With r2SCAN meta-GGA, we obtain for substitutional lead on the arsenic site in a sheet of AsP₃ (site fraction 1/12) (remark: doubtful) an ionization potential of 5.49 eV.

With r2SCAN meta-GGA, we obtain for the (010) MoWGe₄ surface (space group Cmmm, No. 65) (12.3 Å slab) a theoretical band gap of 0.00 eV.

Calculations on neutral hydrogen in an interstitial position in ZnSrB₂O₅ (space group C2, No. 5) (simulation box of 27 atoms) with r2SCAN meta-GGA yield a theoretical widest gap near the Fermi level of 3.208 eV and a theoretical gap between filled and empty levels of 0.000 eV.

Calculations on a neutral Pd vacancy (13-fold site) in Pd3Al (space group P4/mbm) (32-atom cell) with optB88-vdW yield a density of states within about 0.4 eV of the Fermi level of 0.548 states/eV per atom.

Calculations on PtHf₂S₃Se₃ (space group Cm, No. 8) with r2SCAN+D3(BJ) yield a theoretical band gap of 1.08 eV.

With HSE06+D3(BJ), we obtain for a neutral vacancy on the molybdenum sublattice (next to 4 S and 2 Se) in Mo₃TiS₇Se (space group Pm, No. 6) (simulation box of 24 atoms) (remark: doubtful: the cell, or its vacuum, may be too small for this result) a density of states within about 0.4 eV of the Fermi level of 0.261 states/eV per atom.

Calculations on the (010) Zr₆C₂O surface (space group Pnnm, No. 58) (11.3 Å slab) with HSE06 hybrid DFT (remark: doubtful: it includes the strain energy of another functional's geometry) yield a surface energy of 2.30 J/m².

With HSE06 hybrid DFT, we obtain for GaB₄P₄Sb (space group I4̄, No. 82) a mean electron effective mass of 0.30 electron masses.